r²SCAN+rVV10 run on Bi2YLiCs2 [P-4m2] finished: formation energy from the elements = -0.79 eV/atom
PBE run on Hg3TlO2F3 [Cm] finished: formation energy from the elements = -1.01 eV/atom
r2SCAN run on CrTl2CsTe3 [P1] finished: formation energy from the elements = -0.59 eV/atom
r2SCAN run on LiMgHf3F15 [Pm], no spin finished: formation energy from the elements = -3.82 eV/atom
PBE run on Y2O5Te [P-1] finished: formation energy from the elements = -2.65 eV/atom
r²SCAN+rVV10 run on Cd2SiO4 [Fddd] finished: formation energy from the elements = -2.12 eV/atom
r2SCAN run on Rh3YSe [Pm-3m], non-spin-polarized finished: formation energy from the elements = -0.25 eV/atom
PBE run on BAs2O4F [P1] finished: formation energy from the elements = -1.70 eV/atom
r2SCAN run on Zn2Sn2SbP3 [R3m] finished: formation energy from the elements = -0.15 eV/atom
r2SCAN run on Cs3TaSnSb4 [P21] finished: formation energy from the elements = -0.34 eV/atom
r2SCAN run on Ni2BaP2 [I4/mmm] finished: formation energy from the elements = -0.89 eV/atom
r²SCAN+rVV10 run on FrAs4O6Cl [P6/mmm] finished: formation energy from the elements = -1.48 eV/atom
r²SCAN+rVV10 run on PtRb2N2 [Immm] finished: formation energy from the elements = -0.01 eV/atom
r²SCAN+D4 run on BiSb3Te6 [R3m] finished: formation energy from the elements = -0.16 eV/atom
PBEsol run on RhCoGe [Cmcm] finished: formation energy from the elements = -0.30 eV/atom
r2SCAN run on GaCoNi2 [I4/mmm] finished: formation energy from the elements = -0.18 eV/atom
r2SCAN run on AgCsH2 [Fd-3m] finished: formation energy from the elements = -0.13 eV/atom
r2SCAN run on OsNbTa [Cmmm] finished: formation energy from the elements = -0.36 eV/atom
r2SCAN run on ZnCuPS4 [I-4] finished: formation energy from the elements = -0.52 eV/atom
r2SCAN run on MgBF4Br [C2/c] finished: formation energy from the elements = -2.93 eV/atom
r2SCAN run on Hg3O5S [C2] finished: formation energy from the elements = -0.83 eV/atom
HSEsol run on AgBr2 [C2/m] finished: formation energy from the elements = -0.25 eV/atom
r2SCAN run on ZnMoO4 [F-43m] finished: formation energy from the elements = -1.94 eV/atom; vs measured: ZnMoO4 (P-1): formation enthalpy -1.9687 eV/atom
r2SCAN run on ThO2 [P42/mnm] finished: formation energy from the elements = -3.96 eV/atom; vs measured: ThO2 (face-centered cubic, Fm-3m): formation enthalpy -293.2 kcal/mol, or -4.238 eV/atom (298 K)
r2SCAN run on RhSr2Si3 [Fmmm] finished: formation energy from the elements = -0.64 eV/atom
r2SCAN run on GaPt2Sc2 [Immm] finished: formation energy from the elements = -1.15 eV/atom
r²SCAN+U run on Co2Cs5O7 [Cmce] finished: formation energy from the elements = -1.31 eV/atom
r²SCAN+rVV10 run on Mg2MnC2 [P-3m1] finished: formation energy from the elements = 0.34 eV/atom
r2SCAN run on BaTe3 [P-421m] finished: formation energy from the elements = -1.07 eV/atom
r2SCAN run on Ra2SiO4 [P-3m1] finished: formation energy from the elements = -3.07 eV/atom
r²SCAN+rVV10 run on Mg2Sr2LiAs3 [P63/mmc] finished: formation energy from the elements = -1.18 eV/atom
r²SCAN+rVV10 run on Hf2SnN4 [Fd-3m] finished: formation energy from the elements = -1.30 eV/atom